Computed values

| Crystal | Symmetry | System | Functional | Remark | Result |
|---|---|---|---|---|---|
| yttrium palladium phosphide (Y$_2$Pd$_6$P$_3$) | P31m | - | DFT-LDA | - | electronic density of states near the Fermi level (within about 0.4 eV) 0.433 states/eV per atom |
| hafnium niobium vanadium nitride (Hf$_2$NbVN$_4$) | Cm | - | HSE06 hybrid DFT | - | electronic density of states near the Fermi level (within about 0.4 eV) 0.169 states/eV per atom |
| barium calcium tin oxide (Ba$_4$CaSn$_3$O$_{12}$) | Im$\bar{3}$m | neutral missing oxygen atom (VO) (next to 1 Ca and 1 Sn), 40 atoms per supercell | OFR2 | - | electronic density of states near the Fermi level (within about 0.4 eV) 0.613 states/eV per atom |
| BaCaZnIn | F-43m | Zr substituting for Ca, 1 in 8 | r2SCAN+D3(BJ) | doubtful | electronic density of states near the Fermi level (within about 0.4 eV) 0.650 states/eV per atom |
| La2SbTe3 | P4/nmm | P substituting for Te (site 1 of 3), 4.17% P | DFT-LDA | - | electronic density of states near the Fermi level (within about 0.4 eV) 0.230 states/eV per atom |
| Mg2RhAu | Fm-3m | Mn substituting for Rh, 1 in 8 | WC | - | electronic density of states near the Fermi level (within about 0.4 eV) 0.431 states/eV per atom; spin polarization near E$_F$ -5.82 %; net spin magnetic moment per cell 4.026 μB; largest on-site spin moment 3.857 μB |
| Cr2WMoN4 | P3m1 | - | HSE12 | - | electronic density of states near the Fermi level (within about 0.4 eV) 0.276 states/eV per atom |
| hafnium iron germanide (HfFeGe) | P4/nmm | - | optB88-vdW | doubtful: the average over energy may be far from the value at the Fermi level itself, and can even change the other way | electronic density of states near the Fermi level (within about 0.4 eV) 0.676 states/eV per atom |
| Ca2PdIn | P4/mmm | - | vdW-DF-cx | - | electronic density of states near the Fermi level (within about 0.4 eV) 0.532 states/eV per atom |
| TiIr$_6$Rh intermetallic | Fm$\bar{3}$m | cobalt substitutional on rhodium (CoRh), 1 in every 4 substituted | r2SCAN+rVV10 | - | electronic density of states near the Fermi level (within about 0.4 eV) 0.798 states/eV per atom; spin polarization near E$_F$ 0.15 %; largest on-site spin moment 1.957 μB |
| zirconium niobium nitride (Zr$_3$Nb$_4$N$_7$) | Cm | neutral missing nitrogen atom (VN) (site 7 of 7), 42 atoms per supercell | HSE06 hybrid DFT | - | electronic density of states near the Fermi level (within about 0.4 eV) 0.233 states/eV per atom |
| tantalum tungsten molybdenum nitride (TaW$_4$MoN$_6$) | P3m1 | neutral missing tungsten atom (VW) (site 1 of 4), 48 atoms per supercell | OFR2 | - | electronic density of states near the Fermi level (within about 0.4 eV) 0.564 states/eV per atom |
| cobalt gallium germanide (Co$_3$Ga$_3$Ge) | R$\bar{3}$m | neutral gallium antisite on the cobalt site (GaCo), 28 atoms per supercell | HSE06 hybrid DFT | - | electronic density of states near the Fermi level (within about 0.4 eV) 0.243 states/eV per atom; spin polarization near E$_F$ 1.45 %; net spin magnetic moment per cell 9.342 μB; largest on-site spin moment 1.093 μB |
| barium gold zinc germanide (BaAuZn$_2$Ge) | I4mm | - | HSE12 | - | electronic density of states near the Fermi level (within about 0.4 eV) 0.303 states/eV per atom |
| hafnium titanium molybdenum carbide (HfTi$_3$Mo$_4$C$_8$) | P2/m | - | r2SCAN-L | - | electronic density of states near the Fermi level (within about 0.4 eV) 0.344 states/eV per atom |
| La$_2$AgAl$_7$ intermetallic | P$\bar{4}$m2 | neutral lanthanum antisite on the aluminum site (LaAl) (site 2 of 5), 40 atoms per supercell | r2SCAN meta-GGA | - | electronic density of states near the Fermi level (within about 0.4 eV) 0.380 states/eV per atom |
| La$_2$Zn$_3$InAl$_4$ intermetallic | P$\bar{4}$m2 | - | r2SCAN meta-GGA | - | electronic density of states near the Fermi level (within about 0.4 eV) 0.241 states/eV per atom |
| magnesium bismuth oxide (Mg$_2$BiO$_4$) | I4$_1$/amd | neutral interstitial carbon atom (C$_{i}$), 28 atoms per supercell | DFT-LDA | - | electronic density of states near the Fermi level (within about 0.4 eV) 0.001 states/eV per atom |
| NbAu2 | P6/mmm | Pb substituting for Nb, 1 in 9 | r2SCAN meta-GGA | - | electronic density of states near the Fermi level (within about 0.4 eV) 0.452 states/eV per atom |
| tantalum boride (TaB$_2$) | P$\bar{3}$m1 | barium substitutional on tantalum (BaTa), 1 in every 18 substituted | GGA-PBEsol | - | electronic density of states near the Fermi level (within about 0.4 eV) 0.300 states/eV per atom |
| W$_2$Mo$_4$C$_5$Si | P3m1 | tin substitutional on silicon (SnSi), 1 in every 4 substituted | GGA-PBEsol | - | electronic density of states near the Fermi level (within about 0.4 eV) 0.404 states/eV per atom |
| WMnFe4 | F-43m | neutral Fe vacancy, 24-atom cell | GGA-PBEsol | - | electronic density of states near the Fermi level (within about 0.4 eV) 1.097 states/eV per atom; spin polarization near E$_F$ -8.82 %; net spin magnetic moment per cell 35.06 μB; largest on-site spin moment 3.072 μB |
| NiAu$_2$In intermetallic | P4/mmm | copper substitutional on gold (CuAu), 1 in every 16 substituted | DFT-LDA | - | electronic density of states near the Fermi level (within about 0.4 eV) 0.476 states/eV per atom |
| MgWPd$_6$ intermetallic | P4/mmm | neutral magnesium antisite on the palladium site (MgPd) (next to 2 Mg, 8 Pd and 2 W), 32 atoms per supercell | HSE06 hybrid DFT | - | electronic density of states near the Fermi level (within about 0.4 eV) 0.396 states/eV per atom |
| L12 TaCo$_3$ | - | palladium substitutional on tantalum (PdTa), 1 in every 8 substituted | v2-sregTM | - | electronic density of states near the Fermi level (within about 0.4 eV) 0.955 states/eV per atom; spin polarization near E$_F$ -48.66 %; net spin magnetic moment per cell 18.62 μB; largest on-site spin moment 1.051 μB |
| strontium cobalt nickel phosphide (SrCoNiP$_2$) | I$\bar{4}$m2 | neutral phosphorus antisite on the nickel site (PNi), 25 atoms per supercell | r2SCAN meta-GGA | - | electronic density of states near the Fermi level (within about 0.4 eV) 0.583 states/eV per atom; spin polarization near E$_F$ -8.64 %; net spin magnetic moment per cell 2.673 μB; largest on-site spin moment 0.962 μB |
| Sc3P | Pnma | neutral Sc vacancy (14-fold site), 32-atom cell | HLE17 | - | electronic density of states near the Fermi level (within about 0.4 eV) 1.309 states/eV per atom |
| LuAuAl intermetallic | P31m | - | vdW-DF | - | electronic density of states near the Fermi level (within about 0.4 eV) 0.499 states/eV per atom |
| VRh$_6$Al intermetallic | P4/mmm | neutral interstitial hydrogen atom (H$_{i}$), 32 atoms per supercell | DFT-LDA | - | electronic density of states near the Fermi level (within about 0.4 eV) 0.799 states/eV per atom |
| Ca5In | P4/mmm | Pb substituting for In, 1 in 4 | r2SCAN meta-GGA | - | electronic density of states near the Fermi level (within about 0.4 eV) 0.856 states/eV per atom |
| TaRuNi$_4$ intermetallic | F$\bar{4}$3m | - | r2SCAN meta-GGA | - | electronic density of states near the Fermi level (within about 0.4 eV) 1.052 states/eV per atom; spin polarization near E$_F$ -21.49 %; largest on-site spin moment 0.595 μB |
| Hf2Ti3Nb3C4 | P3m1 | N substituting for C (site 3 of 4), 1 in 16 | HSE06 hybrid DFT | - | electronic density of states near the Fermi level (within about 0.4 eV) 0.514 states/eV per atom |